First-principles data

An O atom (bonded to 4 Zn; 3.23 Å from the defect) at interstitial H (charge +1; as a hydroxyl; nearest metals Zn at 2.2 Å, Zn at 2.3 Å, Zn at 2.5 Å, Zn at 2.8 Å and Zn at 2.9 Å) in amorphous In-Zn oxide (In:Zn = 1:5) was studied in HSE06 on r2SCAN geometries (remark: such values missed their lab check; a learned potential made the glass), where its quadrupole coupling C_Q of ¹⁷O equals -1.71 MHz.

Within RPBE//rev-vdW-DF2, the bond-breaking step MoO<sub>2</sub>Cl<sub>2</sub>* → MoOCl<sub>2</sub>* + oxygen adatom on molybdenum (110) with a preadsorbed CO density of 7.1 nm⁻² (1.12 nm² cell) (remark: the top lies below the separated reactants or products) is found to have an energy of the transition state relative to the gas-phase reactant of -1.11 eV and an energy of the transition state less that on the clean surface, both relative to the gas of 1.69 eV.

The reaction AsH2C(CH3)3(g) → AsHC(CH3)3* + H* (dissociative adsorption) at the two atoms of one dimer (bare As and bare As) on clean GaAs(001)-c(4×4)β surface (the dimer is the middle one of its block, 1.28 nm² cell) was studied in HSE06-D3(BJ)//r2SCAN+rVV10 (remark: not checked against measurements), where its adsorption energy before reaction (negative if bound) equals -0.72 eV and its reaction energy (from the separated reactants to the product, at the best site found) equals -0.96 eV.

Within TASK on r2SCAN geometries, cubic BN (F-43m) doped with Be on 6.25% of the B sites (5.3×10²¹ cm⁻³) (periodic array of neutral dopants, at the undoped r2SCAN lattice, no spin-orbit coupling) (remark: the same calculation in HSE06 missed its lab check) is found to have a theoretical change in the band gap on doping (between the host-like band edges) of 0.026 eV.

Within r2SCAN+rVV10, a shorted capacitor of tetragonal (P4mm) PbZr0.5Ti0.5O3 (001) between Co-ended CoAl(001) electrodes (16 cation planes thick, ending in (Zr,Ti)O2 below and PbO above, ordered alloy, CsCl-type CoAl strained to fit the film, abrupt single-domain model, polarized away from the top interface, at the interface that the polarization points away from) (remark: not checked against measurements) is found to have an areal density of contacts from the film's O to the electrode's Co of 6.3 per nm², a shortest length of contacts from the film's O to the electrode's Co of 1.80 Å, a mean length of contacts from the film's O to the electrode's Co of 1.82 Å, an areal density of contacts from the film's Pb to the electrode's Co of 6.3 per nm², a shortest length of contacts from the film's Pb to the electrode's Co of 2.49 Å and a mean length of contacts from the film's Pb to the electrode's Co of 2.49 Å.

A surface Rh atom (bonded to 9 Rh, and to Cl of the adsorbate; 0.1 Å above the adsorbate-free surface's top heavy atom; one of 2 alike) beside intact adsorbed SiMeCl3 on clean Rh(111) surface (coverage 1.01 per nm²) was studied in r2SCAN ΔSCF on r2SCAN+rVV10 geometries (remark: its lab check passed, but had no case like this; at best metastable, as a reacted form is lower), where its core-level Rh 3d5/2 binding energy (from the Fermi level, calibrated to one measured line) equals 306.83 eV, its core-level Rh 3d5/2 binding-energy shift (relative to the substrate's own line) equals -0.39 eV, its initial-state part of the Rh 3d5/2 shift (relative to the substrate's own line) equals -0.44 eV and its final-state (screening) part of the Rh 3d5/2 shift (relative to the substrate's own line) equals 0.05 eV.

The 90 O atoms in amorphous In-Ga-Zn oxide (In:Ga:Zn = 2:1:3) (defect-free, quenched sample 7) was studied in r2SCAN (remark: not checked against measurements; a learned potential made the glass), where its standard deviation over atoms of the initial-state O 1s shift equals 0.33 eV, its lowest initial-state O 1s binding-energy shift (relative to their mean) equals -0.74 eV and its highest initial-state O 1s binding-energy shift (relative to their mean) equals 0.89 eV.

Within HSE06, oxygen incorporated on the nitrogen sublattice paired with hafnium incorporated on the aluminum sublattice in AlN (charge +1, spin 1/2, about C1 symmetry, nucleus: N with 3 Al at 1.87 to 1.90 Å and 1 Hf at 2.10 Å, 2.1 Å from the atom with the most spin) is found to have an isotropic ¹⁴N hyperfine coupling a of 13.5 MHz, an axial ¹⁴N hyperfine coupling b (A∥ = a + 2b) of 1.84 MHz, a quadrupole coupling eQVzz/h of ¹⁴N of -0.80 MHz, a field-gradient asymmetry η of 0.24, a net spin on the atom (in its Voronoi cell) of 0.041 electrons and a net s spin on the atom (in its PAW sphere) of 0.004 electrons.

a bilayer of H-WSTe (S-W-Te from the bottom) on H-WSTe (Te-W-S from the bottom) in AbA BcB stacking (sites lettered from the bottom, anions in capitals) was studied in optB86b-vdW (remark: not checked against measurements; sensitive to the choice of valence shells), where its interlayer spacing between the facing atomic planes equals 2.966 Å.

Chlorine in an interstitial position in TaN (P-6m2, #187) (Cl takes a site of N and pushes that atom out, under 1 bar each of HCl and H2, if no compound forms) was studied in r2SCAN+rVV10 on rescaled r2SCAN geometries (remark: not checked against measurements; the small cell strains the interstitial, raising its energy), where its log10 of the solubility in Cl atoms per host atom (100 °C) equals -140.7, its log10 of the solubility in Cl atoms per host atom (400 °C) equals -80.3 and its log10 of the solubility in Cl atoms per host atom (800 °C) equals -52.2.

Sr-Ti co-doped wurtzite GaN with 25% Sr and 25% Ti on the cation sites (stress-free, one quasi-random Ga24Sr12Ti12N48 cell) was studied in r2SCAN+rVV10, where its mean Bader charge of Ga equals 1.61 e, its mean Bader charge of Sr equals 1.45 e, its mean Bader charge of Ti equals 1.98 e and its mean Bader charge of N equals -1.67 e.

Nb solute in TiSi (Pnma, #62) (rich limits set by the pure elements or spontaneous vacancies, ignoring other compounds) was studied in PBEsol on r2SCAN geometries (remark: the same calculation in r2SCAN missed its lab check), where its equilibrium activation energy of diffusion by Ti vacancies, from its most stable site (Ti-rich) equals 7.22 eV and its equilibrium activation energy of diffusion by Ti vacancies, from its most stable site (Si-rich) equals 5.51 eV.

Within HSE06 (relaxed in HSE06) + transition-state theory with r2SCAN prefactors, an O vacancy in amorphous In-Ga-Zn oxide (In:Ga:Zn = 5:1:6) (162-atom sample no. 3) (remark: a learned potential made the glass; not checked against measurements; corrected for the glass's own relaxation) is found to have a log10 of the defect's diffusivity in cm²/s (charge +2, at 100 °C) of -22.7.

Within RPBE//r2SCAN+rVV10, the reaction AsH* → As* + H* (decomposition of an adsorbed fragment; the group's H moves to a surface Si atom that is two bonds from its site) bridging the two atoms of one dimer (Si and Si) on otherwise clean Si(001)-2×1 (2.36 nm² cell) (remark: r2SCAN+rVV10 missed its lab check on barriers; a spin crossing wasn't calculated; the path was followed in a higher electronic state) is found to have an activation barrier of 0.62 eV.

the Ga(CH<sub>3</sub>)<sub>3</sub>···CH<sub>3</sub>CH<sub>2</sub>OH precursor complex on the gas-phase protolysis pathway to Ga(CH<sub>3</sub>CH<sub>2</sub>O)(CH<sub>3</sub>)<sub>2</sub> + CH<sub>4</sub> (singlet) was studied in ωB97X-D3(BJ), where its H-C distance (bond that the reaction forms) equals 2.79 Å and its H-C Mayer bond order (bond that the reaction forms) equals 0.00.

Within PBEsol (partly with r2SCAN force constants) + T-matrix, silicon incorporated on the nitrogen sublattice in GaN (charge -1) (remark: not checked against measurements; the defect's scattering is probably a little low; a charged defect's resonance can depend on the cell's size; the change in the bonds probably reaches beyond the atoms calculated) is found to have a lowest resonant phonon-scattering frequency (sharp or broad, from the scattering phase shifts) of 3.7 THz.